First-principles data

r²SCAN run on WRu4Al3 (space group I4/mmm), -0.75% uniaxial strain along [100] finished: frequency of the lowest Γ-point optical mode (negative values denote imaginary frequencies) = 140.8 1/cm
HSE06 run on VCu3 (space group I4/mmm), on the lattice of VNi3 finished: frequency of the lowest Γ-point optical mode (negative values denote imaginary frequencies) = 220.6 1/cm
PET-OMat-S (machine-learned potential) run on Mo3Rh2Cu3 (space group P-4m2) finished: frequency of the lowest Γ-point optical mode (negative values denote imaginary frequencies) = 98.47 1/cm
optB88-vdW run on CoAl2 (space group Fm-3m) finished: frequency of the lowest Γ-point optical mode (negative values denote imaginary frequencies) = 267.0 1/cm
r²SCAN run on V2MoRh (space group Fm-3m) finished: frequency of the lowest Γ-point optical mode (negative values denote imaginary frequencies) = 163.2 1/cm, electron-phonon interaction constant lambda = 1.149, electron MFP at 300 K = 1.701 nm
HSE06 run on Ta4FeCo (space group I422) finished: frequency of the lowest Γ-point optical mode (negative values denote imaginary frequencies) = -139.5 1/cm
HSE06 run on Ba2SeH2 (space group I4/mmm), +1% biaxial strain in the (100) plane, other dimensions held finished: frequency of the lowest Γ-point optical mode (negative values denote imaginary frequencies) = 68.47 1/cm
PET-OMAD-S (machine-learned potential) run on Ta2NbAsP2 (space group Amm2) finished: frequency of the lowest Γ-point optical mode (negative values denote imaginary frequencies) = 126.4 1/cm
WC run on CsRbK2Cl4 (space group P2/m) finished: frequency of the lowest Γ-point optical mode (negative values denote imaginary frequencies) = 46.96 1/cm
r²SCAN run on InAlP2 (space group P-4m2), -3% biaxial strain in the (100) plane finished: frequency of the lowest Γ-point optical mode (negative values denote imaginary frequencies) = 59.96 1/cm
HSE06+D3(BJ) run on ScBiO2I2 (space group P4mm) finished: frequency of the lowest Γ-point optical mode (negative values denote imaginary frequencies) = 34.97 1/cm
HSE12s run on calcium nickel nitride (CaNiN) (space group P42/mmc) finished: frequency of the lowest Γ-point optical mode (negative values denote imaginary frequencies) = 119.3 1/cm
HSE06 run on Cu2Ga2Se3Te (space group C2), +2.4% shear strain between [100] and [010] finished: frequency of the lowest Γ-point optical mode (negative values denote imaginary frequencies) = 61.52 1/cm
r²SCAN+rVV10 run on SnBr2 (space group C2/m), +1.5% uniaxial strain along [100] finished: frequency of the lowest Γ-point optical mode (negative values denote imaginary frequencies) = 10.96 1/cm
HSE06+D3(BJ) run on Hf3S2Se3Te (space group P3m1) finished: frequency of the lowest Γ-point optical mode (negative values denote imaginary frequencies) = 23.07 1/cm
MACE-MPA-0 (machine-learned potential) run on La3Y3Zn3AlSn2 (space group Imm2), on the lattice of La3Y3Zn3AlGa2 finished: frequency of the lowest Γ-point optical mode (negative values denote imaginary frequencies) = 35.69 1/cm